Within r²SCAN+rVV10, the (100) ZnCr2Te4 surface [Fd-3m, No. 227] (terminated by 2 Te, with 2 Cr beneath and, on the other side, Zn-terminated, with 2 Te beneath) is found to have a γ_avg of 0.66 J/m² and an average tensile surface stress (τ11 + τ22)/2 of 0.4 N/m.